At the r2SCAN+rVV10 level, the (20-1) Sc5AsTe5 surface (space group C2/m) (Sc-terminated, with 3 Te beneath and, on the other side, Sc3AsTe2-terminated, with Sc beneath) shows a mean surface energy of 0.62 J/m² and a mean tensile surface stress averaged over directions of 1.2 N/m.